DFT results

Compound & Case & Functional & Remark & Result \\
\hline
trimethylsilylated α-cristobalite SiO₂(101) (2.4 OSiMe3/nm², 2.4 OH/nm²) & N atom (in a molecule with no bond to the surface; bonded to H, N and C; donating an H bond to O) of intact adsorbed benzotriazole, coverage 0.61 per nm² & r²SCAN ΔSCF on r²SCAN+rVV10 geometries & not checked against measurements; one of several forms of this termination & core-level N 1s binding-energy shift (relative to N bonded to H, C and N in gaseous benzotriazole) -0.91 eV; initial-state part of the N 1s shift (relative to N bonded to H, C and N in gaseous benzotriazole) 0.06 eV; final-state (screening) part of the N 1s shift (relative to N bonded to H, C and N in gaseous benzotriazole) -0.97 eV \\
Si₃N₄/Al₀.₂₅Ga₀.₇₅N stack with interfaces on the polar Al₀.₂₅Ga₀.₇₅N faces & N atom (bonded to 1 H at 1.03 Å, 2 Si at 1.84 to 2.10 Å and 1 Ga at 2.03 Å; 3.4 Å from the defect's centre; 1.3 Å into the amorphous Si3N4 from the interface at the metal face (0001) of Al0.25Ga0.75N) at a Ga dangling bond (backed by three N) (charge -1; 0.5 Å into the Al0.25Ga0.75N from the interface at the metal face (0001) of Al0.25Ga0.75N) in a stack & PBEsol ΔSCF on HSE06 geometries & atoms' shifts narrowly missed their lab check; one small model of the interface; the defect has rebonded away from its first site & core-level N 1s binding-energy shift (relative to the same atom without the defect) -1.02 eV; initial-state part of the N 1s shift (relative to the same atom without the defect) -0.90 eV; final-state (screening) part of the N 1s shift (relative to the same atom without the defect) -0.12 eV \\